Simulation summary

DFT (r2SCAN) predicts that strontium manganese nitride (SrMnN₃) [Cmcm] has a ΔH_f of -0.6 eV atom⁻¹.

HSE06 + SOC predicts that holes in beta-Ga₂O₃ has a thermopower S with 1e+18 carriers/cm³ at 900 K of 846 μV K⁻¹, a thermopower S with 1e+19 carriers/cm³ at 900 K of 648 μV K⁻¹, a thermopower S with 1e+20 carriers/cm³ at 900 K of 449 μV K⁻¹ and a thermopower S with 1e+21 carriers/cm³ at 900 K of 251 μV K⁻¹.